| crystal | space group | method | result |
|---|---|---|---|
| ScHfIrPd | F-43m | HISS+SOC | DOS within ~0.2 eV of E_F 0.355 states/eV per atom; average Fermi velocity 6.393 10⁵ m/s |
| CoNi3B4 | Cm, No. 8 | GGA-PBEsol | cell volume per atom 7.8 Å³ per atom |